First-principles data

At the LDA level, In8AlGaAs10 (space group Pm) (remark: doubtful: it includes the strain energy of another functional's geometry) shows an energy of mixing from In4GaAs5 and In4AlAs5 in the R3m structure of 0.370 meV/atom.